Calculated properties

Formula & Space group & System & Method & Remark & Result \\
\hline
thortveitite-type Sc$_2$Si$_2$O$_7$ & - & point defect Cr$_{Si}$, site fraction 1/8 & DFT (LDA) & - & net spin moment of the cell 2 μB; largest spin moment on one atom 1.674 μB \\
WMo$_4$S$_8$Se$_2$ & Cm, monoclinic & point defect Fe$_{Mo}$ (site 3 of 4), site fraction 1/12 & r2SCAN+D3(BJ) & - & net spin moment of the cell 2 μB; largest spin moment on one atom 2.000 μB \\
Cd$_3$Zn$_5$S$_4$Se$_4$ & P3m1, trigonal & point defect Va$_{Cd}^{×}$ (site 2 of 3), 48-atom supercell & N12 & doubtful: the moment doesn't fit the electron count, so bands are partly filled on this k-mesh & net spin moment of the cell 0.735 μB; largest spin moment on one atom 0.081 μB \\
Cs$_2$NaFeBr$_6$ & I4/mmm, tetragonal & point defect Ra$_{Cs}$, site fraction 1/6 & DFT (PBEsol) & not the ground state & net spin moment of the cell 14 μB; largest spin moment on one atom 3.769 μB \\
Ti$_4$AlN$_3$ MAX phase & - & point defect Ca$_{Ti}$ (3-fold site), with 12.5% calcium & WC & doubtful: a missing or small moment may come from starting with too little spin, or none & net spin moment of the cell 0.000 μB; largest spin moment on one atom 0.000 μB \\
Ruddlesden–Popper antiperovskite Li$_7$O$_2$Br$_3$ & - & point defect Va$_{Br}^{×}$ (12-fold site), 24-atom supercell & BEEF-vdW & - & net spin moment of the cell 1 μB; largest spin moment on one atom 0.025 μB \\
Al$_7$P$_6$As & Imm2, orthorhombic & point defect Al$_{P}^{×}$ (site 2 of 3), 28-atom supercell & DFT (LDA) & doubtful & net spin moment of the cell 0.348 μB; largest spin moment on one atom 0.104 μB \\
SrNi$_6$P$_2$ & P4/mmm, tetragonal & point defect Va$_{Ni}^{×}$ (12-fold site), 36-atom supercell & DFT (PBEsol) & doubtful & net spin moment of the cell 2.339 μB \\
Sr$_2$SnO$_4$ & P4$_2$/ncm, tetragonal & point defect Bi$_{Sn}$, site fraction 1/4 & HISS & doubtful & net spin moment of the cell 0.500 μB; largest spin moment on one atom 0.102 μB \\
Na2TiF6 & P-31m & neutral Li interstitial, 27-atom cell & r2SCAN+D3(BJ)-ATM & - & net spin moment of the cell 1 μB; largest spin moment on one atom 0.269 μB \\
TlCuHfSe$_3$ & Cmcm, orthorhombic & point defect Cd$_{Tl}$, with 25% cadmium & PBEsol+SOC & doubtful & net spin moment of the cell 0.454 μB; largest spin moment on one atom 0.077 μB; largest orbital moment on one atom, in size 0.002 μB \\
tetradymite Bi$_2$Te$_2$S & - & point defect Er$_{Bi}$, site fraction 1/14 & r2SCAN+D3(BJ) & - & net spin moment of the cell 3 μB; largest spin moment on one atom 2.931 μB \\
W$_3$MoS$_2$Se$_6$ & P$\bar{6}$m2, hexagonal & point defect Mo$_{i}^{×}$, 36-atom supercell & hybrid DFT (HSE06) & doubtful & net spin moment of the cell 0.500 μB; largest spin moment on one atom 0.124 μB \\
α-Cu$_2$As$_2$O$_7$ & - & point defect Va$_{O}^{×}$ (site 3 of 4), 44-atom supercell & hybrid DFT (HSE06) & not the ground state; doubtful: two programs disagree under PBEsol & net spin moment of the cell 8 μB \\
ScAlTa$_2$O$_8$ & P2/m, monoclinic & point defect Va$_{O}^{×}$ (next to 2 Sc and 1 Ta), 24-atom supercell & optB86b-vdW & doubtful & net spin moment of the cell 0.500 μB; largest spin moment on one atom 0.212 μB \\
HgZn$_2$S$_3$ & R3m, rhombohedral & point defect Cu$_{Zn}$ (site 1 of 2), site fraction 1/8 & DFT (PBEsol) & doubtful & net spin moment of the cell 0.382 μB; largest spin moment on one atom 0.094 μB \\